Calculated properties

| formula | space group | functional | calculated band gap [eV] |
|---|---|---|---|
| monoclinic Mg3Zn4Te7 | Cm, No. 8 | DFT-HSE06 | 2.55 |